formula & space group & theory & calculated bandgap energy [eV] \\
\hline
HgSnPb2Te4 & I4/mmm & PBE & 0.00 \\